First-principles data

| crystal | theory | result |
|---|---|---|
| Σ5(210) grain boundary in copper with segregated sulfur | DFT-PBE | interface separation work (W_sep) 1.76 J/m2; solute segregation energy -1.15 eV per solute; E_seg (weakest-bound solute) -1.15 eV; e_GB 0.791 Å |
| TiN on 2.1 nm HfO2 and 0.5 nm SiO2, cap plane with 1 Y, oxygen plane with 1 N, contact plane with 4 Hf, second plane with 2 vacant | DFT-PBE | interface separation work (W_sep) 5.84 J/m2 |